First-principles data

Mo (110), bare, ethanethiol adsorbed, 1.12 nm² periodic slab model by r2SCAN+rVV10 -> minimum interatomic distance between S of the adsorbed molecule and Mo of the substrate surface 2.43 Å, net Bader charge of the adsorbed molecule -0.21 e